Compound & Symmetry & Functional & Volume [Å3/atom] \\
\hline
ordered Mg$_{0.75}$Cd$_{0.25}$Te & P$\bar{4}$m2, No. 115 & r²SCAN+D3(BJ)-ATM & 33.7 \\